Calculated properties

| crystal | system | theory | remark | result |
|---|---|---|---|---|
| OH-terminated 4H-SiC(0001), one OH per outermost Si atom | ordered monolayer of the aminosilane C10H12F5NSi (O-H* + R-SiMe2(NMe2) → O-SiMe2R* + HNMe2, R = pentafluorophenyl), Γ = 3.05 molecules nm⁻², 2/cell | r²SCAN+rVV10 on rev-vdW-DF2 geometries | this kind of calculation missed its lab check; on the hexagonally stacked one of this polytype's two terraces; such changes were mostly too negative; the uncoated slab has two close forms, which differ in work function | surface-dipole contribution to the work function change on coating (vacuum-level step, no band bending) 1.02 eV |
| bare Pt(111) | ordered monolayer of the phosphonic acid C12H11O3P (R-PO(OH)2 → RPO3H* + ½ H2, R = biphenyl-4-yl), 3.75 molecules per nm², 1 per cell | BEEF-vdW on rev-vdW-DF2 geometries | this kind of calculation missed its lab check; such changes were mostly too negative | work-function modification Δϕ due to the coating -1.83 eV |
| pristine (010) surface of β-Ga2O3 | ordered monolayer of the thiol C18H38S (R-SH → RS* + H*, R = octadecyl, H* on a surface anion), Γ = 2.91 molecules nm⁻², 2/cell | BEEF-vdW on rev-vdW-DF2 geometries | this kind of calculation missed its lab check; such changes were mostly too negative | surface-dipole contribution to the work function change on coating (vacuum-level step, no band bending) -1.02 eV |
| bare (110)-oriented NiAl surface | ordered monolayer of the thiol C11H24OS (R-SH → RS* + ½ H2, R = 11-hydroxyundecyl), Γ = 4.33 molecules nm⁻², 1/cell | r²SCAN+rVV10 on rev-vdW-DF2 geometries | this kind of calculation missed its lab check; such changes were mostly too negative | work-function modification Δϕ due to the coating -1.23 eV |
| bare SnO2(110) in the rutile structure | ordered monolayer of the alcohol C8H18O (R-OH → RO* + H*, R = octyl, H* on a surface anion), Γ = 3.11 molecules nm⁻², 2/cell | rev-vdW-DF2 | this kind of calculation missed its lab check; sensitive to the slab's thickness; such changes were mostly too negative | surface-dipole contribution to the work function change on coating (vacuum-level step, no band bending) -1.20 eV |
| uncovered (10-10) surface of hexagonal wurtzite-type ZnO | ordered monolayer of the carboxylic acid C5H10O2 (R-COOH → RCOO* + H*, R = butyl, H* on a surface anion), Γ = 4.47 molecules nm⁻², 3/cell | r²SCAN+rVV10 on rev-vdW-DF2 geometries | this kind of calculation missed its lab check; such changes were mostly too negative | surface-dipole contribution to the work function change on coating (vacuum-level step, no band bending) -0.54 eV |
| adsorbate-free Cu(110) surface | ordered monolayer of the phosphonic acid C18H39O3P (R-PO(OH)2 → RPO3H* + ½ H2, R = octadecyl), Γ = 4.46 molecules nm⁻², 2/cell | rev-vdW-DF2 | this kind of calculation missed its lab check; such changes were mostly too negative; a thicker slab binds a little more weakly | work-function modification Δϕ due to the coating -0.48 eV |
| bare TiN(100) | ordered monolayer of the carboxylic acid C8H8O2 (R-COOH → RCOO* + ½ H2, R = benzyl), 3.74 molecules per nm², 1 per cell | rev-vdW-DF2 | this kind of calculation missed its lab check; such changes were mostly too negative | work-function modification Δϕ due to the coating 0.40 eV |
| adsorbate-free Ru(0001) surface | ordered monolayer of the sulfonic acid C10H5F17O3S (R-SO3H → RSO3* + ½ H2, R = 1H,1H,2H,2H-perfluorodecyl), Γ = 3.17 molecules nm⁻², 2/cell | r²SCAN+rVV10 on rev-vdW-DF2 geometries | this kind of calculation missed its lab check; such changes were mostly too negative | work-function modification Δϕ due to the coating -0.83 eV |
| adsorbate-free Ni(111) surface | ordered monolayer of the carboxylic acid C13H23F3O2 (R-COOH → RCOO* + ½ H2, R = 12,12,12-trifluorododecyl), Γ = 3.85 molecules nm⁻², 1/cell | optB88-vdW on rev-vdW-DF2 geometries | this kind of calculation missed its lab check; such changes were mostly too negative; noisy by about 0.05 eV | work-function modification Δϕ due to the coating -0.51 eV |
| adsorbate-free Ta(110) surface | ordered monolayer of the sulfonic acid C8H18O3S (R-SO3H → RSO3* + ½ H2, R = octyl), Γ = 3.72 molecules nm⁻², 2/cell | rev-vdW-DF2 | this kind of calculation missed its lab check; such changes were mostly too negative; its size may be too small, as electrons may leak into the layer | work-function modification Δϕ due to the coating -3.28 eV |
| pristine (1-102) face of the α polymorph of Al2O3 | ordered monolayer of the amine C12H27N (R-NH2 → RNH2*, R = dodecyl), Γ = 2.74 molecules nm⁻², 2/cell | rev-vdW-DF2 | this kind of calculation missed its lab check; such changes were mostly too negative | surface-dipole contribution to the work function change on coating (vacuum-level step, no band bending) -2.04 eV |